fluorite-type PtIn2; SOGGA; formation enthalpy: -0.5 eV/atom